Computed values

Ru (ruthenium metal) [P6₃/mmc], Ti_Ru-N_i pair, supercell, N_sites = 96 | RPBE on rescaled r²SCAN geometries (remark: not checked against measurements; only an order of magnitude, with no vibrational entropy) | log10 of the equilibrium association constant K = [XY]/([X][Y]) in dilute solution at 100 °C (pair and free-solute concentrations per host atom): 12.3 | log10 of the equilibrium association constant K = [XY]/([X][Y]) in dilute solution at 400 °C (pair and free-solute concentrations per host atom): 7.1
Mo (molybdenum) [Im3̄m], Cl_Mo–Cl_Mo defect pair, supercell, N_sites = 108 | RPBE on rescaled r²SCAN geometries (remark: not checked against measurements; the two sharing one site, which wasn't tried, may be lower; only an order of magnitude, with no vibrational entropy) | log10 of the equilibrium association constant K = [XY]/([X][Y]) in dilute solution at 100 °C (pair and free-solute concentrations per host atom): 12.0 | log10 of the equilibrium association constant K = [XY]/([X][Y]) in dilute solution at 400 °C (pair and free-solute concentrations per host atom): 6.7
Cu (copper) [Fm3̄m], Co_Cu–Co_Cu defect pair, supercell, N_sites = 108 | RPBE on rescaled r²SCAN geometries (remark: not checked against measurements; only an order of magnitude, with no vibrational entropy) | log10 of the equilibrium association constant K = [XY]/([X][Y]) in dilute solution at 100 °C (pair and free-solute concentrations per host atom): 3.1 | log10 of the equilibrium association constant K = [XY]/([X][Y]) in dilute solution at 400 °C (pair and free-solute concentrations per host atom): 2.1
NiSi (nickel monosilicide) [Pnma], Ga–O complex, with Ga substituting for Si and O sitting off-center in the Ni vacancy,, MnP prototype, 96 atoms in the defect-free supercell | PBEsol on rescaled r²SCAN geometries (remark: not checked against measurements; may include binding to the vacancy beside O; only an order of magnitude, with no vibrational entropy) | log10 of the equilibrium association constant K = [XY]/([X][Y]) in dilute solution at 100 °C (pair and free-solute concentrations per host atom): 2.8 | log10 of the equilibrium association constant K = [XY]/([X][Y]) in dilute solution at 400 °C (pair and free-solute concentrations per host atom): 1.9
Rh (rhodium metal) [Fm3̄m], Al_Rh-H_i pair, supercell, N_sites = 108 | r2SCAN (remark: not checked against measurements; only an order of magnitude, with no vibrational entropy) | log10 of the equilibrium association constant K = [XY]/([X][Y]) in dilute solution at 100 °C (pair and free-solute concentrations per host atom): 1.9 | log10 of the equilibrium association constant K = [XY]/([X][Y]) in dilute solution at 400 °C (pair and free-solute concentrations per host atom): 1.7